Compound & Space group & Functional & Atomic volume [A^3/atom] \\
\hline
Ge3P2As & C2/m & GGA-PBEsol & 20 \\